Computed values

crystal; symmetry; case; expt.; theory; remark; E_vac − E_VBM [eV]
(11-20) MgZnO2 surface; R-3m, #166; 6.1 Å film; -; LDA; -; 5.07
BiSbTe3; P21/m; sheet, 2 layers; -; r2SCAN+rVV10; -; 4.92
Bi2Te2Se; R3m; sheet, 2 layers; -; PBE+D3; doubtful; 5.61
(010) Sr2CN2Cl2 surface; C2/m, #12; 8.5 Å film; -; HSE06@PBE; -; 5.65
CrAlO2Cl2; Pmm2, #25; free-standing 2D crystal, 2 layers; -; r²SCAN; doubtful; 6.60
anatase-type ZrO2; I41/amd; (110) surface, 4.2 Å film; -; GGA-PBEsol; -; 5.29
ZnTe; P63mc; (10-10) surface, 11.1 Å film; ZnTe (F-43m): ionisation energy 5.79 eV; LDA; -; 5.32
MgZn2S3; -; thin film exposing the (010) face, about 12 Å thick ({110} on the underlying cubic axes), with Se for the outermost S; -; LDA; -; 5.80
matlockite-type PbFBr; -; free-standing 2D crystal, 2 layers; -; LDA; -; 7.26
ZrNCl; -; bromine at the chlorine position in a sheet, 1 in 8; -; GGA-PBEsol; doubtful; 6.55
GaAlO3; R3m; (11-20) surface, 7.7 Å film; -; TPSS; -; 6.75
(11-20) In3P2As surface; P3m1, #156; 4.2 Å film; -; HSE06@PBE; -; 5.64